{"formula": "orthorhombic W2Ti3V3Si8", "sg": "#25", "xc": "DFT-r2SCAN", "length of lattice vector a [Å]": 2.983, "unit-cell edge length b [Å]": 7.924, "c [Å]": 9.506}
{"formula": "rhombohedral Cs4ZnAs2", "sg": "#166", "xc": "DFT-r2SCAN", "length of lattice vector a [Å]": 6.275, "c [Å]": 28.29}
{"formula": "D03-ordered triiron aluminide", "case": "Mg on the Al site (Mg_Al), on 1 of 8 sublattice sites", "xc": "DFT-PBEsol", "length of lattice vector a [Å]": 5.678, "doped-site bond distance d_avg, averaged over the 8 nearest neighbours [Å]": 2.493, "ΔV_atom/V_atom [%]": 0.966}
{"formula": "trigonal MoMnGaC", "sg": "#164", "case": "Sn on the Ga site (Sn_Ga), on 1 of 8 sublattice sites", "xc": "DFT-PBEsol", "length of lattice vector a [Å]": 2.965, "c [Å]": 12.71, "doped-site bond distance d_avg, averaged over the 12 nearest neighbours [Å]": 2.850, "ΔV_atom/V_atom [%]": 1.390}
{"formula": "Cd5HgSe3Te3", "sg": "P3m1", "xc": "DFT-HSE06", "length of lattice vector a [Å]": 4.496, "c [Å]": 22.05}
{"formula": "NiCuTe", "sg": "F-43m", "xc": "DFT-r2SCAN", "length of lattice vector a [Å]": 5.826}
{"formula": "trigonal TaNbSi3C5", "sg": "#156", "case": "Hf on the Ta site (Hf_Ta), on 1 of 4 sublattice sites", "xc": "DFT-r2SCAN", "length of lattice vector a [Å]": 3.197, "c [Å]": 13.54, "doped-site bond distance d_avg, averaged over the 4 nearest neighbours [Å]": 2.111, "ΔV_atom/V_atom [%]": 0.579}
{"formula": "tetragonal Ni2AuZn", "sg": "#123", "xc": "DFT-r2SCAN", "length of lattice vector a [Å]": 3.761, "c [Å]": 3.627}
{"formula": "1T-niobium disulfide", "case": "vanadium on the Nb site, on 1 of 9 sublattice sites", "xc": "r2SCAN+D3(BJ)", "length of lattice vector a [Å]": 3.374, "c [Å]": 5.862, "doped-site bond distance d_avg, averaged over the 6 nearest neighbours [Å]": 2.437, "ΔV_atom/V_atom [%]": 0.004}
{"formula": "monoclinic MoNiB2", "sg": "#11", "xc": "DFT-r2SCAN", "length of lattice vector a [Å]": 3.688, "unit-cell edge length b [Å]": 3.033, "c [Å]": 6.609, "mass density [g/cc]": 7.977, "mean distance to the closest neighbouring atom [Å]": 1.973, "∠(a, c) of the conventional cell [degrees]": 97.03}
{"formula": "L21 NbCo2Al", "case": "Cu on the Co site (Cu_Co), 25% Cu substitution", "xc": "DFT-r2SCAN", "length of lattice vector a [Å]": 5.969, "doped-site bond distance d_avg, averaged over the 8 nearest neighbours [Å]": 2.593, "ΔV_atom/V_atom [%]": 1.715}
{"formula": "CaSnO3", "sg": "Pnma", "case": "Fe substituting for Sn, 1 in 8", "xc": "DFT-r2SCAN", "length of lattice vector a [Å]": 5.671, "unit-cell edge length b [Å]": 7.822, "c [Å]": 5.493, "doped-site bond distance d_avg, averaged over the 6 nearest neighbours [Å]": 1.966, "ΔV_atom/V_atom [%]": -1.517}